Calculated properties

| Formula | Symmetry | Case | Theory | Substitution energy [eV] |
|---|---|---|---|---|
| Mg$_{3}$In$_{2}$Sn$_{3}$ | P$\bar{1}$ | Cd replacing Sn (next to 4 In, 6 Mg and 2 Sn), site fraction 1/12 | DFT-PBEsol | 0.1 |